DFT (r2SCAN) gives VO2F (space group P31) a formation enthalpy of -2.63 eV atom⁻¹.
DFT (r2SCAN) predicts that La2SrB18 (space group P4/mmm, No. 123) has a formation enthalpy of -0.60 eV atom⁻¹.
DFT (r2SCAN) gives Ga6Sc (space group P4/nbm, No. 125) a formation enthalpy of -0.24 eV atom⁻¹.
DFT (r2SCAN) predicts that URbO3Br (space group P21/m, No. 11) has a formation enthalpy of -2.84 eV atom⁻¹.
r2SCAN+rVV10 gives C2H9N9O (space group P-1, No. 2) a formation enthalpy of -0.14 eV atom⁻¹.
DFT (r2SCAN) predicts that ErS2 (space group P4/nmm, No. 129) has a formation enthalpy of -1.91 eV atom⁻¹.
DFT (r2SCAN) gives Ag6AuZn (space group Amm2) a formation enthalpy of -0.04 eV atom⁻¹.
r2SCAN+rVV10 predicts that TiTeSe4 (space group C2/m, No. 12) has a formation enthalpy of -0.63 eV atom⁻¹.
r2SCAN+rVV10 predicts that AmAt3 (space group R-3) has a formation enthalpy of -1.08 eV atom⁻¹.
DFT (r2SCAN) predicts that YPtAg (space group P-1) has a formation enthalpy of -0.81 eV atom⁻¹.
DFT (r2SCAN) predicts that HfMgLi2S4 (space group I-4m2, No. 119) has a formation enthalpy of -1.67 eV atom⁻¹.
DFT (r2SCAN) predicts that Hf6CN5 (space group C2/m, No. 12) has a formation enthalpy of -1.79 eV atom⁻¹.
DFT (r2SCAN) gives TiSrSi3O9 (space group P-6c2, No. 188) a formation enthalpy of -3.18 eV atom⁻¹.
DFT (r2SCAN) gives Zn2PdSr (space group Cmcm, No. 63) a formation enthalpy of -0.48 eV atom⁻¹.
r2SCAN+rVV10 gives Tb3CeK4S8 (space group R-3m, No. 166) a formation enthalpy of -2.18 eV atom⁻¹.
DFT (r2SCAN) gives Pt2Mg8Ge (space group Immm, No. 71) a formation enthalpy of -0.48 eV atom⁻¹.
r2SCAN+U predicts that Ag2FeInO4 (space group P-3m1) has a formation enthalpy of -1.22 eV atom⁻¹.
r2SCAN+U gives CoTcF6 (space group R-3) a formation enthalpy of -2.45 eV atom⁻¹.
DFT (r2SCAN) gives Tl2Pd4EuCa (space group P-6m2, No. 187) a formation enthalpy of -0.57 eV atom⁻¹.
r2SCAN+rVV10 predicts that rhombohedral trimethylindium (C3H9In) has a formation enthalpy of -0.06 eV atom⁻¹.
r2SCAN+rVV10 predicts that Y6SbSe5 (space group C2/m) has a formation enthalpy of -1.94 eV atom⁻¹.
DFT (r2SCAN) predicts that Fe3ScGe2 (space group P63/mmc, No. 194) has a formation enthalpy of -0.31 eV atom⁻¹.
r2SCAN+rVV10 predicts that HgLiRb2Br5 (space group Cmc21, No. 36) has a formation enthalpy of -1.46 eV atom⁻¹.
DFT (r2SCAN) gives Zn5Ni5Ca2 (space group Pmmm, No. 47) a formation enthalpy of -0.26 eV atom⁻¹.
r2SCAN+rVV10 predicts that AlIn2F5 (space group C2/c, No. 15) has a formation enthalpy of -2.86 eV atom⁻¹.
DFT (r2SCAN) predicts that InMg2Ba3 (space group Cmmm, No. 65) has a formation enthalpy of -0.22 eV atom⁻¹.
DFT (r2SCAN) predicts that Pr3GeO9P (space group P21/c, No. 14) has a formation enthalpy of -3.13 eV atom⁻¹.
DFT (r2SCAN) gives Hg2BiK3O6 (space group C2/m, No. 12) a formation enthalpy of -1.12 eV atom⁻¹.
r2SCAN+U predicts that BaFeAs2O8 (space group C2, No. 5) has a formation enthalpy of -1.72 eV atom⁻¹.
DFT (r2SCAN) predicts that Zn8Cr (space group I4/mmm, No. 139) has a formation enthalpy of 0.01 eV atom⁻¹.
r2SCAN+rVV10 gives disilver telluride (space group P4212, No. 90) a formation enthalpy of -0.04 eV atom⁻¹. Experimentally, Ag2Te (P21/c) has a formation enthalpy of -36 kJ/mol (298.15 K).
DFT (r2SCAN) gives Sc5Si2Bi (space group I4/mcm, No. 140) a formation enthalpy of -0.75 eV atom⁻¹.